{"compound": "OH-terminated amorphous InGaZnO4 (6.9 OH nm⁻²)", "system": "band of the O-H stretch of hydrogen-bonded OH bonded to two Zn (one mode per cell) at the reacting site after the step O-H* + WF6 → O-WF5* + HF, slab model with a cell area of 1.2 nm²", "method": "PBEsol", "remark": "one small patch, and a learned potential made the glass; the product may have lower forms", "mean bond distance of the stretching bonds [Å]": 0.982}
{"compound": "α-cristobalite SiO2(101) with 4.9 single silanols per nm²", "system": "band of the Si-O stretch of OH bonded to Si (the higher in wavenumber of 2 such; one mode per cell) at the reacting site before the step Hf-O-H* + SiMe3(NMe2) → Hf-O-SiMe3* + HNMe2 (earlier: HfCl4 binds at O-H and loses Cl as HCl, then H2O replaces the grafted group's Cl with OH, releasing HCl (three times)), 1.6 nm² cell", "method": "PBEsol", "mean bond distance of the stretching bonds [Å]": 1.625}
{"compound": "hydroxylated α-Al2O3(0001), with 15.3 bridging OH per nm²", "system": "band of the Mo-F stretch of F bonded to Mo (the higher in wavenumber of 2 such; one mode per cell) at the reacting site after the step O-H* + MoF6 → O-MoF5* + HF, 1.4 nm² cell", "method": "r2SCAN+rVV10", "remark": "the product may have lower forms", "mean bond distance of the stretching bonds [Å]": 1.871, "longitudinal Cartesian force constant between the bonded atoms [eV/Å²]": 20.5, "weight of the assigned motion in the band [%]": 77}
{"compound": "hydroxylated m-HfO2(-111) with 2.3 terminal and 2.3 bridging OH groups per nm²", "system": "band of the Hf-O stretch of OH bonded to two Hf (the lower in wavenumber of 2 such; one mode per cell) at the reacting site after the step O-HfCl3* + H2O → O-HfCl2(OH)* + HCl (earlier: HfCl4 binds at O-H and loses Cl as HCl), slab model with a cell area of 1.3 nm²", "method": "PBEsol", "remark": "the product may have lower forms", "mean bond distance of the stretching bonds [Å]": 2.143}
{"compound": "Si(111) with each topmost Si atom capped by a single OH group", "system": "band of the Si-O stretch of OH bonded to Si (5 modes per cell) at the reacting site before the step O-H* + MoO2Cl2 → O-MoO2Cl* + HCl, slab model with a cell area of 1.2 nm²", "method": "PBEsol", "remark": "an idealized termination", "mean bond distance of the stretching bonds [Å]": 1.680}
{"compound": "ZB ZnS(110) at a coverage of 1 H2S per top-layer Zn (2/3 as H2S*, 1/3 as SH* + H*)", "system": "band of the S-H stretch of hydrogen-bonded SH2 bonded to Zn (the lower in wavenumber of 2 such; one mode per cell) at the reacting site after the step S-H* + MoO2Cl2 → S-MoO2Cl* + HCl, slab model with a cell area of 1.2 nm²", "method": "PBEsol", "remark": "the product may have lower forms", "mean bond distance of the stretching bonds [Å]": 1.400}
{"compound": "bare (110)-oriented W", "system": "band of the W-O stretch of O bonded to Mo and three W (mixed with the antisymmetric W-O stretch of O bonded to Mo and three W; antisymmetric Mo-O stretch of O bonded to Mo and three W; the 3rd highest in wavenumber of 3 such; one mode per cell) at the reacting site after the step MoO2Cl* → MoO2* + Cl* (earlier: MoO2Cl2 dissociates at its bond to Cl), slab model with a cell area of 1.1 nm²", "method": "r2SCAN+rVV10", "remark": "other bonds also changed, which the equation doesn't show; the product may have lower forms", "mean bond distance of the stretching bonds [Å]": 2.159, "longitudinal Cartesian force constant between the bonded atoms [eV/Å²]": 4.7, "weight of the assigned motion in the band [%]": 62}
{"compound": "β-Si3N4(0001) with surface densities of 6.0 nm⁻² for NH2 and 6.0 nm⁻² for NH", "system": "band of the N-N stretch of NH2 bonded to N (one mode per cell) at the reacting site after the step N-MoF5* + N2H4 → N-MoF4(NHNH2)* + HF (earlier: MoF6 binds at N-H and loses F as HF; one surface proton had also moved), slab model with a cell area of 1.5 nm²", "method": "r2SCAN+rVV10", "remark": "the product may have lower forms", "mean bond distance of the stretching bonds [Å]": 1.379, "longitudinal Cartesian force constant between the bonded atoms [eV/Å²]": 26.5, "weight of the assigned motion in the band [%]": 76}
{"compound": "bare (110)-oriented Mo", "system": "band of the Ga-C stretch of CH3 bonded to Ga (one mode per cell) at the reacting site after the step GaMe3 → GaMe2* + Me*, slab model with a cell area of 1.1 nm²", "method": "PBEsol", "remark": "the product may have lower forms", "mean bond distance of the stretching bonds [Å]": 1.966}
{"compound": "bare (111)-oriented Ir", "system": "band of the antisymmetric C-H stretch of CH3 bonded to Si (4 modes per cell) at the reacting site after the step SiMe3* → SiMe2* + Me* (earlier: SiMe3(NMe2) dissociates at its bond to NMe2), slab model with a cell area of 1.0 nm²", "method": "rev-vdW-DF2", "remark": "the product may have lower forms", "mean bond distance of the stretching bonds [Å]": 1.105}
{"compound": "Ge(001)-2×1 surface without adsorbates", "system": "band of the Ge-B stretch of BH2 bonded to two Ge (the lower in wavenumber of 2 such; one mode per cell) at the reacting site after the step BH3(g) → BH2* + H* (at the two atoms of one dimer (bare Ge and bare Ge)), slab model with a cell area of 2.6 nm²", "method": "rev-vdW-DF2", "remark": "other bonds also changed, which the equation doesn't show; the product may have lower forms", "mean bond distance of the stretching bonds [Å]": 2.167}
{"compound": "bare (111)-oriented Au", "system": "band of the symmetric N-C stretch of CH3 bonded to N (one mode per cell) at the reacting site after the step SiMe3(NMe2) → SiMe3* + NMe2*, slab model with a cell area of 1.2 nm²", "method": "r2SCAN+rVV10", "remark": "the real surface's full reconstruction is left out; the product may have lower forms", "mean bond distance of the stretching bonds [Å]": 1.461, "longitudinal Cartesian force constant between the bonded atoms [eV/Å²]": 18.6}